Simulation summary

MgNb4VO12 (space group P1) by r2SCAN+U -> conduction-band effective mass 1.60 m_e
C15H18Cl2S2 (space group C2/c) by r2SCAN+rVV10 -> conduction-band effective mass 6.00 m_e
FeS₆F₂ (space group P1̄) by r2SCAN+rVV10 -> conduction-band effective mass 1.10 m_e
Na₆FeH₈ (space group Fm3̄m) by DFT-r2SCAN -> conduction-band effective mass 0.79 m_e
Rb₂Be₂Si₂O₇ (space group Pnn2) by DFT-r2SCAN -> conduction-band effective mass 0.50 m_e
AlH₄ (space group P3̄1m) by r2SCAN+rVV10 -> conduction-band effective mass 0.50 m_e
CsK₂Sb₂Br₉ (space group P3̄m1) by r2SCAN+rVV10 -> conduction-band effective mass 0.43 m_e
Mn₃VSb₂(PO₄)₆ (space group R3) by r2SCAN+U -> conduction-band effective mass 14.00 m_e
MnFeBr4 (space group C2/m) by r2SCAN+U+rVV10 -> conduction-band effective mass 2.20 m_e
TlGdW₂O₈ (space group P3̄m1) by DFT-r2SCAN -> conduction-band effective mass 1.40 m_e
La₂AuGaTe₅ (space group Cmc2₁) by r2SCAN+rVV10 -> conduction-band effective mass 0.21 m_e
C₁₀H₄ClMnO₄S (space group P1̄) by r2SCAN+rVV10 -> conduction-band effective mass 15.00 m_e